Computed values

According to LAK on r2SCAN geometries, an In atom (bonded to 5 O at 2.03 to 2.30 Å) in amorphous indium-gallium oxide (2:1 In:Ga) (sample 3, generated by quenching, no defect introduced) (remark: such values missed their lab check, which had only other elements; a learned potential made the glass) has a quadrupole coupling C_Q of ¹¹⁵In of -354 MHz.
According to r2SCAN, an In atom (bonded to 6 O; 3.73 Å from the defect) at interstitial H (charge -1; as H on metal; nearest metals In at 1.9 Å, In at 1.9 Å, In at 3.2 Å, In at 3.2 Å and In at 3.5 Å) in amorphous indium-zinc oxide (5:1 In:Zn) (remark: such values missed their lab check, which had only other elements; a learned potential made the glass; usually not the lowest form at this charge; includes a lasting rearrangement of the glass) has a quadrupole coupling C_Q of ¹¹⁵In of -222 MHz and a field-gradient asymmetry η of 0.60.
At the LAK on r2SCAN geometries level, an In atom (bonded to 5 O; to 6 O without the defect; 2.32 Å from the defect) at an O vacancy (charge +2; the missing O was bonded to 2 In and 2 Zn; nearest metals Zn at 2.1 Å, Zn at 2.2 Å, In at 2.3 Å, In at 2.8 Å and In at 3.3 Å) in amorphous indium-zinc oxide (1:1 In:Zn) (remark: such values missed their lab check, which had only other elements; a learned potential made the glass) shows a quadrupole coupling C_Q of ¹¹⁵In of 140 MHz.
According to LAK on r2SCAN geometries, an In atom (bonded to 5 O; 3.82 Å from the defect) at an O vacancy holding one H (charge +1; as H on metal; the missing O was bonded to 2 In and 1 Ga; nearest metals Ga at 2.0 Å, In at 2.3 Å, In at 2.7 Å, Zn at 3.7 Å and Ga at 3.8 Å) in amorphous mixed oxide of indium, gallium and zinc in the atomic proportions 10:1:1 (remark: such values missed their lab check, which had only other elements; a learned potential made the glass) has a quadrupole coupling C_Q of ¹¹⁵In of 235 MHz.
At the LAK on r2SCAN geometries level, an In atom (bonded to 5 O at 2.04 to 2.60 Å) in amorphous In-Ga oxide (In:Ga = 1:5) (defect-free, quenched sample 3) (remark: such values missed their lab check, which had only other elements; a learned potential made the glass; the sign means little, as η is near 1) shows a quadrupole coupling C_Q of ¹¹⁵In of -203 MHz.
At the r2SCAN with semicore states level, an In atom (bonded to 6 O at 2.07 to 2.35 Å) in amorphous mixed oxide of indium, gallium and zinc in the atomic proportions 3:2:1 (sample 4, generated by quenching, no defect introduced) (remark: such values missed their lab check, which had only other elements; a learned potential made the glass) shows a quadrupole coupling C_Q of ¹¹⁵In of 227 MHz.
According to LAK on r2SCAN geometries, an In atom (bonded to 6 O; 3.90 Å from the defect) at an O vacancy (charge +2; the missing O was bonded to 1 In and 3 Zn; nearest metals Zn at 1.8 Å, Zn at 2.0 Å, Zn at 2.2 Å, In at 2.4 Å and Ga at 3.5 Å) in amorphous In-Ga-Zn oxide (In:Ga:Zn = 1:1:4) (remark: such values missed their lab check, which had only other elements; a learned potential made the glass; the sign means little, as η is near 1) has a quadrupole coupling C_Q of ¹¹⁵In of 149 MHz.
According to LAK on r2SCAN geometries, an In atom (with a share of the trapped electrons; neighbours O at 2.10, 2.12 and 2.15 Å; nearest metal In at 2.72 Å; 2.02 Å from the defect) at an O vacancy (charge 0; the missing O was bonded to 3 In; nearest metals In at 1.8 Å, In at 2.0 Å, In at 2.5 Å, Zn at 3.4 Å and Ga at 3.5 Å) in amorphous mixed oxide of indium, gallium and zinc in the atomic proportions 2:3:1 (remark: such values missed their lab check, which had only other elements; a learned potential made the glass) has a quadrupole coupling C_Q of ¹¹⁵In of -308 MHz and a field-gradient asymmetry η of 0.71.